First-principles data

compound, space group, case, theory, remark, energy of formation [eV]
trigonal Ba3ScPb2O9, P-3m1, "neutral Pb monovacancy (V_Pb), 30-atom cell, chemical potentials of the pure elements", SevenNet-0 (machine-learned potential), "doubtful: the cell, or its vacuum, may be too small for this result", 7.77
trigonal SnSi3C2Ge2, P3m1, "neutral Ge monovacancy (V_Ge) (site 2 of 2), 32-atom cell, chemical potentials of the pure elements", WC, doubtful: it includes the strain energy of another functional's geometry, 0.74